Calculated properties

K2PdH2 [I4/mmm, No. 139] by r2SCAN => orientationally averaged electronic relative permittivity εr,∞ 4.986, directionally averaged long-wavelength refractive index 2.233
Cs3Rb3Au4I2 [C2/m, No. 12] by MS1 => average electron effective mass 0.58 mₑ